Calculated properties

Sn2Ge4SiC [Fmm2] / DFT (PBEsol) (remark: without LO-TO splitting) / highest Γ-point phonon frequency: 548 cm-1
Ca3As2P [P-62m], -1.5% uniaxial strain along [0001] / SevenNet-0 (machine-learned potential) (remark: without LO-TO splitting) / highest Γ-point phonon frequency: 402 cm-1
Co2AlSi2 [P-3m1], -0.75% biaxial strain in the (10-10) plane / DFT (PBEsol) (remark: without LO-TO splitting) / highest Γ-point phonon frequency: 453 cm-1
SnTiSe2Te2 [P3m1] / HSE06+D3(BJ) (remark: without LO-TO splitting) / highest Γ-point phonon frequency: 295 cm-1